HSE06 run on diamond cubic Si [Fd-3m], B on Si's site next to a vacancy of Si, charge 0, spin 1/2, about Cs symmetry, nucleus: B with 3 Si at 2.03 to 2.04 Å, part of the defect, 4.37 Å from the atom with the most spin finished: CQ(¹¹B) = 4.33 MHz, η_EFG = 0.00, net spin within the atom's Voronoi cell = 0.005 electrons, integrated p spin density inside the atomic PAW sphere = 0.002 electrons
r2SCAN molecular dynamics run on HfO2, O PKA, monoclinic baddeleyite structure, axes a < b < c, β = 99°, bonded to 3 Hf, 192-atom cell at 0 K, kicked about 3° off the line of one of its bonds, towards that neighbour, 3° from pointing at a bonded neighbour, 68° from the c axis, on a line that passes 0.1 Å from the Hf atom 2.0 Å ahead (remark: this method missed its lab check in oxides; the pseudopotentials are a few % off in the closest collision; from the kinematics of one head-on collision with a free atom) finished: minimum incident Xe ion energy to transfer the threshold displacement energy (any surviving defect) = 88.3 eV, threshold electron energy for any lasting knock-on damage = 207 keV
r2SCAN with semicore states run on amorphous gallium zinc oxide with an atomic Ga:Zn ratio of 2:1, Zn atom (bonded to 4 O at 1.93 to 2.15 Å), defect-free, melt-quenched sample 2 (remark: such values missed their lab check; a learned potential made the glass) finished: zinc-67 quadrupolar coupling C_Q = 26.2 MHz
rev-vdW-DF2 run on the reaction cyclo[C(C(C)(CH3))CHCHC(CO)CHCH]* → cyclo[C(C(C)(CH3))CHCHC(C)CHCH]* + O* on Ru(10-11) (remark: not checked against measurements) finished: ΔEr (each adsorbed species calculated separately) = -0.46 eV
r2SCAN run on a-InGaZnO4:H_i, averaged over all O with 2 Ga and 1 Zn nearest neighbours (remark: a learned potential made the glass; not checked against measurements) finished: ΔE vs the average O site for the +1 charge state = -0.02 eV
r2SCAN ΔSCF on r2SCAN+rVV10 geometries run on hydroxylated α-Al2O3(0001), with 15.3 bridging OH per nm², C atom (in C3H8HfN; bonded to 3 H and C) of the adsorbed product of the step O-H* + (O)2Hf(NEtMe)2* → (O)3Hf(NEtMe)* + HNEtMe (earlier: Hf(NEtMe)4 binds at O-H and loses NEtMe as HNEtMe, then the grafted group loses NEtMe as HNEtMe to another O-H), coverage 0.73 per nm² (remark: its lab check passed, but had no case like this; the product may have lower forms) finished: binding energy Eb of the carbon 1s level with respect to the vacuum level of the surface without adsorbates (calibrated to one measured line) = 289.09 eV
HSE06 on r2SCAN+rVV10 geometries run on wurtzite AlN with a nitrogen vacancy at a 180° domain wall on the (21-30) plane, inversion domain boundary (IDB*) stepping via migration of its kinks, kink spacing 2½ cells, -2% biaxial strain normal to the polar axis, q = +1, 81 Å² of wall per defect (remark: not checked against measurements; uncorrected for its images' field, which can attract the wall) finished: migration barrier for the domain-wall step through the defect, easier direction = 0.749 eV, ΔE‡ of the domain-wall step through the defect, harder direction = 0.753 eV, overall DW propagation barrier across the defect site (easier direction) = 1.513 eV, Ea for domain-wall motion past the defect (overall, hard direction) = 1.550 eV
PBE0-D3(BJ)//ωB97X-D3(BJ) run on the reactant complex of the gas-phase reaction MoOF4 + HOSiH2OSiH2OH → Mo(OSiH2OSiH2OH)(OH)F4, singlet; path: proton relay through the neighboring OH; second reactant: a molecular model of a pair of neighbouring silanols; surface modeled: silica (remark: not checked against measurements) finished: 298 K enthalpy referenced to the isolated reactants = -71.9 kJ/mol
r2SCAN run on GaN, tantalum at the gallium position (Ta_{Ga}), q = +2 finished: Ta self-force constant along the softest principal axis = 35.9 eV/Å², middle eigenvalue of the on-site force-constant matrix of Ta = 40.2 eV/Å², largest eigenvalue of the on-site force-constant matrix of Ta = 40.2 eV/Å²
rev-vdW-DF2//r2SCAN+rVV10 run on clean Cu2O(111) with adsorbed HfBr4, undissociated, 0.81 molecules/nm² (remark: not checked against measurements; partly dissociated, with a bond stretched by over 18%; the gap nearly closes, so it's sensitive to the cell and method; the surface is metastable, as it has a lower form; a bond of the surface opens) finished: E_slab+ads − E_slab − E_ads,free = -3.87 eV
B2GP-PLYP-D3(BJ)//ωB97X-D3(BJ) run on gas-phase dissociative electron attachment e⁻ + InMe2(CH2tBu) → InMe2⁻ + CH2tBu (remark: not checked against measurements) finished: thermochemical threshold at 0 K = 1.35 eV
PBEsol ΔSCF on HSE06 geometries run on amorphous SiO2 on amorphous InGaZnO4, O atom (bonded to 1 Ga at 1.97 Å, 2 Zn at 1.98 to 1.99 Å and 1 In at 2.07 Å; 1.0 Å into the amorphous InGaZnO4 from the interface) in a stack (remark: atoms' shifts narrowly missed their lab check; one small model of the interface) finished: EB − ⟨EB⟩ for O 1s (average taken inside the amorphous InGaZnO4) = 0.08 eV, O 1s binding-energy shift in the initial-state approximation, referenced to the mean line inside the amorphous InGaZnO4 layer = -0.17 eV, ΔBE(O 1s) from final-state screening (vs. a-InGaZnO4 interior average) = 0.25 eV